First-principles data

HSE06 gives Sn substituting for Sb in In3P2Sb (P21) (1 in 4) (remark: doubtful) a substitution energy of 1.01 eV.
vdW-DF3-opt2 predicts that P on the Ge site (P_Ge) in LaYGeSe (R3m) (1-in-7 replacement) (remark: doubtful: it includes the strain energy of another functional's geometry) has a substitution energy of -1.84 eV.